With DFT (PBEsol), we obtain for ordered Cs$_{0.25}$Rb$_{0.75}$H (space group Pm-3m) an enthalpy of formation of -0.18 eV per atom.
With DFT (PBEsol), we obtain for SrPd$_{2}$As$_{2}$ (space group I4/mmm) a bulk modulus of 92 GPa.